Calculated properties

vitreous Hf<sub>2</sub>Si<sub>2</sub>O<sub>5</sub>N<sub>2</sub>, reaction Si-O + H2 → Si-H + H-O of one molecule with one Si-O bond, reacting bond Si–O, d = 1.61 Å, one site picked for a low TS, attacked Si: 3 O, 1 N neighbours, leaving O: 1 Si, 1 Hf neighbours at 97° to the bond | r2SCAN+rVV10 (remark: a learned potential made the glass; the attacked bond doesn't fully break; a higher saddle may lie on the way) | calculated E<sub>g</sub>(Γ) at the transition state 3.25 eV
amorphous SiO<sub>2</sub> structure of typical density obtained via bond-switching moves, reaction Si-O + H2 → Si-H + H-O of one molecule with one Si-O bond, local geometry of one site selected for a low transition state: Si–O 1.64 Å, Si–O–Si 129°, 4 O nearest neighbours at the attacked Si, 2 Si at the leaving O | PBE0-D3(BJ) on r2SCAN+rVV10 geometries (remark: the glass is a bond-switching model) | calculated HOMO–LUMO gap at Γ of the initial molecule-free cell 8.31 eV | calculated E<sub>g</sub>(Γ) of the cell in the reactant complex 8.36 eV | calculated E<sub>g</sub>(Γ) at the transition state 7.72 eV | calculated Γ-point band gap of the product supercell 8.12 eV
vitreous Zn<sub>2</sub>SiO<sub>4</sub>, reaction Zn-O + CH3OH → Zn-OCH3 + H-O of one molecule with one Zn-O bond, site: one bond selected for low TS energy, length: 3.34 Å, attacked Zn neighbours: 3 O, leaving O neighbours: 1 Si + 2 Zn, angles to the bond at O: 65°, 113°, 139° | r2SCAN+rVV10 (remark: a learned potential made the glass) | calculated HOMO–LUMO gap at Γ of the initial molecule-free cell 2.67 eV
amorphous WO3, reaction W-O + H2 → W-H + H-O of one molecule with one W-O bond, at one 1.83 Å bond picked as typical, with the attacked W bonded to 6 O, and the leaving O to 2 W at an angle of 112° to the bond | PBE0-D3(BJ) on r2SCAN+rVV10 geometries (remark: a learned potential made the glass; its cells are open ones, with large voids) | calculated HOMO–LUMO gap at Γ of the initial molecule-free cell 4.34 eV | calculated E<sub>g</sub>(Γ) of the cell in the reactant complex 4.34 eV
vitreous Ta<sub>2</sub>O<sub>5</sub>, reaction Ta-O + HCl → Ta-Cl + H-O of one molecule with one Ta-O bond, local geometry of one site selected for a low transition state: Ta–O 1.89 Å, Ta–O–Ta 160°, 5 O nearest neighbours at the attacked Ta, 2 Ta at the leaving O | PBE0-D3(BJ) on r2SCAN+rVV10 geometries (remark: a learned potential made the glass; the attacked bond doesn't fully break) | calculated Γ-point band gap of the product supercell 5.21 eV
Si<sub>28</sub>B<sub>6</sub>P<sub>4</sub>O<sub>75</sub> glass (a borophosphosilicate with Si, B and P in the atomic proportions 14:3:2), reaction B-O + CH3OH → B-OCH3 + H-O of one molecule with one B-O bond, for one 1.38 Å B–O bond chosen for a low-energy transition state, attacked B bonded to 3 O, leaving O bonded to 1 B and 1 Si with a bond angle of 127° | PBE0-D3(BJ) on r2SCAN+rVV10 geometries (remark: the glass is a bond-switching model) | calculated HOMO–LUMO gap at Γ of the initial molecule-free cell 7.73 eV | calculated E<sub>g</sub>(Γ) of the cell in the reactant complex 7.72 eV | calculated E<sub>g</sub>(Γ) at the transition state 7.76 eV | calculated Γ-point band gap of the product supercell 7.76 eV
amorphous organosilicate dielectric (SiCOH) containing one -CH3 group per silicon atom (simulated as Si<sub>22</sub>C<sub>22</sub>O<sub>33</sub>H<sub>66</sub>), reaction Si-CH3 + CH3OH → Si-OCH3 + CH4 of one molecule with one Si-CH3 bond, one site picked for a low-lying product, d(Si–C) = 1.85 Å, attacked Si bound to 3 O + 1 C, leaving C to 3 H + 1 Si, ∠Si–C–X = 111°, 111°, 112° | PBE0-D3(BJ) on r2SCAN+rVV10 geometries (remark: the glass is a bond-switching model) | calculated HOMO–LUMO gap at Γ of the initial molecule-free cell 7.66 eV | calculated E<sub>g</sub>(Γ) of the cell in the reactant complex 7.58 eV | calculated E<sub>g</sub>(Γ) at the transition state 7.17 eV | calculated Γ-point band gap of the product supercell 7.71 eV
vitreous GeS<sub>2</sub>, reaction Ge-S + H2S → Ge-SH + H-S of one molecule with one Ge-S bond, scission of one 2.42 Å bond chosen for its low-energy product, with 2 S around the attacked germanium and 2 Ge subtending 89° at the leaving sulfur | PBE0-D3(BJ) on r2SCAN+rVV10 geometries (remark: a learned potential made the glass) | calculated HOMO–LUMO gap at Γ of the initial molecule-free cell 3.00 eV | calculated E<sub>g</sub>(Γ) of the cell in the reactant complex 3.10 eV